Simulation summary

Calculations on ML MoS2 supported on Sb(01-12) with r²SCAN+rVV10 with HSE06 band edges (remark: this method failed a lab check: a barrier's change between two contacts, against spectra) yield an electron barrier height of 0.307 eV and a hole barrier height of 1.771 eV.
Calculations on TaN(10-10) [P-6m2] on a cubic In2O3(110) substrate with r²SCAN+rVV10 (remark: this method failed a lab check: work of separation) yield a work per unit area to separate the interface into two free surfaces of 1.40 J/m^2.
Calculations on Er3Si5 on AlN(000-1) with r²SCAN with HSE06 band edges (remark: this method failed its lab check; 4f levels left out) yield an electron barrier height of 1.87 eV and a hole barrier height of 3.74 eV.
Calculations on I-42d ZnSiAs2(100) on P-4m2 InGaP2(001) [zincblende (100)], fit 4 with r²SCAN+rVV10 with HSE06 band edges (remark: not checked against measurements) yield a valence-band edge of ZnSiAs2 above that of InGaP2 of 0.27 eV and a conduction-band edge of ZnSiAs2 above that of InGaP2 of 0.18 eV.
Calculations on the Hf2Ni/3C-SiC(110) interface with r²SCAN with HSE06 band edges (remark: this method failed its lab check) yield an electron barrier height of 0.47 eV and a hole barrier height of 1.75 eV.
Calculations on a-Sn0.7La0.3O1.85 on top of GaN with r²SCAN with hybrid band edges (remark: a learned potential made the glass) yield a valence band offset (VBO, barrier for holes) of 1.251 eV.
With r²SCAN+rVV10, we obtain for orthorhombic PdP2O6(210) on a rhombohedral Zn2SiO4(21-31) substrate a work per unit area to separate the interface into two free surfaces of 0.90 J/m^2, a shortest interatomic distance across the interface of 1.94 Å and an interface dipole potential step ΔV of 0.80 eV.
Calculations on the cubic In2O3(110)/cubic RuGe(110) interface with r²SCAN+rVV10 with HSE06 band edges yield a valence-band edge of In2O3 above that of RuGe of -2.83 eV and a conduction-band edge of In2O3 above that of RuGe of -0.78 eV.
With r²SCAN+rVV10, we obtain for P6/mmm YGa2(10-11) on P31c Si3N4(10-10) (remark: this method failed a lab check: work of separation) a work per unit area to separate the interface into two free surfaces of 2.19 J/m^2.
Calculations on the TiO2(100) [P42/mnm]/orthorhombic LaOS(201) interface with r²SCAN+rVV10 with HSE06 band edges yield a valence-band edge of TiO2 above that of LaOS of -1.94 eV and a conduction-band edge of TiO2 above that of LaOS of -1.07 eV.
Calculations on the Sr0.5Ca0.5ZrO3–PbSnO3 heterointerface, pseudomorphic on PbHfO3(001) with a dielectric-dependent hybrid with spin–orbit coupling yield a valence-band edge of Sr0.5Ca0.5ZrO3 above that of PbSnO3 of -0.977 eV, a calculated bandgap of Sr0.5Ca0.5ZrO3 of 5.963 eV and a calculated bandgap of PbSnO3 of 3.027 eV.
Calculations on the LaH2/diamond(111) interface with DFT-r2SCAN yield an interfacial energy per unit area (γ_int) of 2.70 J/m^2.